When monoclinic Sr$_{4}$FeCo$_{3}$N$_{8}$ (Cm) is calculated with PBEsol, the D(E) averaged from about 0.4 eV below to about 0.4 eV above E$_{F}$ is 0.611 states/eV per atom and the SrFeN$_{2}$–SrCoN$_{2}$ mixing energy (Cmce endmembers as reference) is -6.150 meV per atom.
When orthorhombic NbTaMo$_{7}$ (Fmm2) is calculated with r2SCAN+D3(BJ), the D(E) averaged from about 0.4 eV below to about 0.4 eV above E$_{F}$ is 0.493 states/eV per atom and the NbMo$_{8}$–NbTa$_{8}$ mixing energy (I4/mmm endmembers as reference) is -47.24 meV per atom.
We ran HSE06 on the point defect $\mathrm{Sr_{Ca}}^{0}$ in cubic Sr$_{2}$Ca$_{6}$IrPd (Fm-3m) (calculated in a cell of 40 atoms) and found that its D(E) averaged from about 0.4 eV below to about 0.4 eV above E$_{F}$ is 0.602 states/eV per atom.
We ran r2SCAN on Rh substituting for Fe in FeCo2Ga (Fm-3m) (1 in 8) and found that its D(E) averaged from about 0.4 eV below to about 0.4 eV above E$_{F}$ is 0.477 states/eV per atom, its spin polarization near the Fermi level is -26.05 %, its cell spin magnetic moment is 40.27 μ_B and its maximum atom-resolved spin moment is 2.904 μ_B.